First-principles data

β-Si3N4(0001) with 6.0 NH2/nm² and 6.0 NH/nm², band of the Si-N stretch of NH2 bonded to Si (mixed with the motion of the slab's own bonds; the higher in wavenumber of 2 such; 2 modes per cell) at the reacting site after the step N-HfCl(NH2)2* + NH3 → N-Hf(NH2)3* + HCl (earlier: HfCl4 binds at N-H and loses Cl as HCl, then NH3 replaces the grafted group's Cl with NH2, releasing HCl (twice)), 1.5 nm² per periodic cell by PBEsol (remark: the product may have lower forms) -> mean internuclear distance r of the bonds taking part in the stretch 1.732 angstrom
Si(100)-(2×1), with one H on each dimer atom, band of the Si-H stretch of SiH bonded to three Si (4 modes per cell) at the reacting site after the step Si-H* + Ru(EtCp)(dmpd) → Si-Ru(EtCp)* + Hdmpd (dmpd = 2,4-dimethylpentadienyl), 1.2 nm² cell by rev-vdW-DF2 (remark: the product may have lower forms) -> mean internuclear distance r of the bonds taking part in the stretch 1.509 angstrom
α-cristobalite SiO2(101) slab bearing 4.9 single silanols (≡Si-OH) per square nanometer of surface, band of the C-H stretch of CH bonded to two C and Ru (5 modes per cell) at the reacting site after the step O-H* + RuCpEt(CO)2 → O-Ru(C5H5)(CO)2* + C2H6, 1.6 nm² per periodic cell by PBEsol (remark: the product may have lower forms) -> mean internuclear distance r of the bonds taking part in the stretch 1.091 angstrom
HfO2(-111) (monoclinic, clean surface), band of the C-H stretch of CH3 bonded to N (the higher in wavenumber of 2 such; one mode per cell) at the reacting site after the step SiMe2(NMe2)2 → SiMe2(NMe2)* + NMe2*, 1.3 nm² per periodic cell by r²SCAN+rVV10 (remark: the product may have lower forms) -> mean internuclear distance r of the bonds taking part in the stretch 1.088 angstrom, Cartesian interatomic force constant along the bond 31.0 eV/Å²